| Compound | Symmetry | Theory | B0 [GPa] |
|---|---|---|---|
| SnCdGe₂O₇ | C2, No. 5 | MACE-MPA-0+D3(BJ) (machine-learned potential) | 125 |